First-principles data

PBE gives SnI2Cl4 [C222] a crystal density of 2.36 g/cm³, a formation energy with respect to competing phases of 9 meV/atom, a cohesive energy per atom of 2.34 eV/atom and a Fermi-level density of states of 0.00 per eV per atom.
r²SCAN predicts that LiAlH4 [I-4] has a crystal density of 0.68 g/cm³, a formation energy with respect to competing phases of 49 meV/atom and a cohesive energy per atom of 2.60 eV/atom. Experiment gives LiAlH4 (P21/c) a cohesive energy of 1472.7 kJ/mol (298.15 K, atomisation enthalpy at 298 K). Experiment gives LiAlH4 (monoclinic, P21/c) a density of 0.917 g/cm³.